Simulation summary

VGeS4 (I4_1md) was studied in DFT-PBEsol, where its formation energy equals -0.47 eV/atom. Within DFT-PBEsol, SrYAu2Cu2 (P-3m1) is found to have a formation energy of -0.49 eV/atom. MgAl2SnAs4 (I-42m) was studied in DFT-r2SCAN, where its theoretical band gap equals 1.54 eV. Within r2SCAN+D3(BJ), Na2BaSnO4 (I-42m) is found to have a volume of 15.7 Å³/atom.